According to r²SCAN+rVV10, a free-standing (01-11) film of 6 cation layers cut from hexagonal (P-3m1) La2O3 (Miller indices referred to a 3.9 × 3.9 × 6.1 Å cell, 2×1 surface cell, 3 HF adsorbed per 55 Å² cell on each surface) (remark: not checked against measurements) has a surface energy γ (mean of both faces, relative to the crystal and free HF at 0 K) of -0.96 J m⁻², an energy relative to bulk hexagonal (P-3m1) phase and free HF at 0 K of -273.3 meV per cation and an adsorption energy per HF relative to the bare film (negative if favorable) of -2.154 eV.
According to RPBE on rescaled PBEsol geometries, the (132) surface of Co (Fm-3m) (unreconstructed, vicinal to (111)) (remark: not checked against measurements) has a surface energy γ of 2.22 J m⁻². In experiments on Co (Fm-3m), the mean surface energy is 2.282 J/m² (high temperature, near melting point).
According to PBEsol on r²SCAN+rVV10 geometries, an isolated slab with 8 metal-atom layers built from bulk P21/c ZrO2 in the (101) orientation (adsorbate density 2 H2O/42 Å² on each face) (remark: the same calculation in r2SCAN+rVV10 missed its lab check) has a surface energy γ (mean of both faces, relative to the crystal and free H2O at 0 K) of 0.28 J m⁻² and an adsorption energy per H2O relative to the bare film (negative if favorable) of -1.725 eV.
At the one-shot HSE06 on r²SCAN+rVV10 orbitals and geometries level, a free-standing (112) slab of tetragonal (P42/nmc) Hf0.5Zr0.5O2 with 8 cation layers (indices based on a 3.6 × 3.6 × 5.2 Å unit cell, layered Hf/Zr ordering, 1 adsorbed NH3 per face, 37 Å² surface cell) (remark: not checked against measurements; it may have no barrier to the lower form; only metastable) shows a surface energy γ (mean of both faces, relative to the crystal and free NH3 at 0 K) of 0.88 J m⁻² and a relative energy ΔE taking the bulk m-phase (P21/c) and isolated NH3 at 0 K as zero of 377.9 meV per cation.
According to one-shot HSE06 on r²SCAN+rVV10 orbitals and geometries, a free-standing HfO2 slab (parent phase: antipolar orthorhombic Pbca, orientation: (010), cation layers: 6) (ε_∥ = +3% (biaxial), both faces clean, (hkl) in the 10.0 × 5.2 × 5.0 Å setting) (remark: not checked against measurements; it may have no barrier to the lower form; only metastable) has a surface energy γ (mean of both faces, relative to the equally strained crystal) of 1.36 J m⁻² and an energy relative to the unstrained bulk monoclinic (P21/c) phase of 507.9 meV per cation.